Calculated properties

OSG network (SiCOH) of composition Si22C22O33H66 with as many CH3 groups as silicon atoms, reaction Si-O + HF → Si-F + H-O of one molecule with one Si-O bond, at one 1.62 Å bond picked as typical, with the attacked Si bonded to 3 O and 1 C, and the leaving O to 2 Si at an angle of 150° to the bond; rev-vdW-DF2 on r2SCAN+rVV10 geometries (remark: not checked against measurements; the glass is a bond-switching model); pre-reactive complex energy relative to the separated reactants (free molecule and empty glass) -0.46 eV
a-HfSiO4, reaction Hf-O + NH3 → Hf-NH2 + H-O of one molecule with one Hf-O bond, at one 1.97 Å bond picked for a low transition state and for a low product, with the attacked Hf bonded to 6 O, and the leaving O to 2 Hf at an angle of 107° to the bond; PBE0-D3(BJ) on r2SCAN+rVV10 geometries (remark: not checked against measurements; a learned potential made the glass; other bonds change too; the search is unsure in glasses with a metal); pre-reactive complex energy relative to the separated reactants (free molecule and empty glass) -1.76 eV
porous OSG low-k dielectric (SiCOH) with Si:CH3 = 3:2 (represented by Si27C18O45H54), reaction Si-O + HCl → Si-Cl + H-O of one molecule with one Si-O bond, at one 1.62 Å bond picked as typical, with the attacked Si bonded to 3 O and 1 C, and the leaving O to 2 Si at an angle of 150° to the bond; r2SCAN+rVV10 (remark: not checked against measurements; the glass is a bond-switching model); pre-reactive complex energy relative to the separated reactants (free molecule and empty glass) -0.42 eV
Si40O40N18C10H14 model of amorphous SiOCN with 11 at.% hydrogen, reaction Si-O + HF → Si-F + H-O of one molecule with one Si-O bond, at one 1.63 Å bond picked as typical, with the attacked Si bonded to 2 O, 1 N and 1 C, and the leaving O to 2 Si at an angle of 126° to the bond; r2SCAN+rVV10 (remark: not checked against measurements; the glass is a bond-switching model); pre-reactive complex energy relative to the separated reactants (free molecule and empty glass) -0.78 eV